Computed values

formula; space group; method; density of states N(E) averaged over approximately EF ± 0.4 eV [states/eV per atom]; spin polarization P close to the Fermi level [%]; maximum site-projected spin moment [Bohr magnetons]
In₂V₂O₃S₃; C2; PBE; 0.391; 80.83; 1.373